Simulation summary

* H* on Rh(111) in the presence of 2.5 adsorbed MeCp per nm², supercell area of 1.57 nm²: RPBE//rev-vdW-DF2 (remark: the same calculation in rev-vdW-DF2 missed its lab check on clean surfaces) formation energy (against H2(g)) -0.24 eV
* HCO(ads) on Ni2Al3(10-11) with Al termination: optB88-vdW//rev-vdW-DF2 (remark: the same calculation in rev-vdW-DF2 missed its lab check) formation energy (against CH4(g), H2O(g) and H2(g)) -0.28 eV
* NH2* on Si/Ti-terminated Ti5Si3(0001): optB88-vdW//rev-vdW-DF2 (remark: the same calculation in rev-vdW-DF2 missed its lab check; the program warned about an electronic state) formation energy (against NH3(g) and H2(g)) -1.59 eV
* N vacancy near the SiO2/polar-Al0.25Ga0.75N interfaces, 5.9 Å into the Al0.25Ga0.75N from interface 2, the N face, (000-1), of Al0.25Ga0.75N against SiO2, at a site bonded to 2 Al + 2 Ga, Fermi level at the VBM of Al0.25Ga0.75N, against N2 molecules: DFT (r2SCAN) (remark: one site in one model; not checked against measurements) formation energy (charge +1) 2.46 eV, formation energy (charge 0) 5.08 eV, formation energy (charge -1) 8.01 eV